Calculations on CH3CH2OH* → CH3CH2O* + H* on EtCp-precovered Ru(0001) (1.9 EtCp/nm²) (supercell area of 1.59 nm²) with harmonic transition-state theory on r2SCAN+rVV10//rev-vdW-DF2 (remark: the same calculation in rev-vdW-DF2 missed its lab check on clean surfaces' barriers) yield a log10 of the forward rate constant in s⁻¹ (200 °C) of 7.8, a log10 of the forward rate constant in s⁻¹ (300 °C) of 8.8, a log10 of the forward rate constant in s⁻¹ (400 °C) of 9.4 and a log10 of the backward rate constant in s⁻¹ (300 °C, per site at unit coverages) of 1.0.
Calculations on C2H4* + O* → CH2CH* + OH* on Mo(321) with harmonic transition-state theory on r2SCAN+rVV10//rev-vdW-DF2 (remark: the same calculation in rev-vdW-DF2 missed its lab check on barriers) yield a log10 of the forward rate constant in s⁻¹ (200 °C, per site at unit coverages) of 0.0, a log10 of the forward rate constant in s⁻¹ (300 °C, per site at unit coverages) of 2.3, a log10 of the forward rate constant in s⁻¹ (400 °C, per site at unit coverages) of 3.9 and a log10 of the backward rate constant in s⁻¹ (300 °C, per site at unit coverages) of 4.4.